DFT results

crystal & system & method & work function [eV] \\
\hline
niobium disulphide (NbS2) & nanosheet, two layers, turned 180°, S over Nb & r2SCAN meta-GGA & 5.5 \\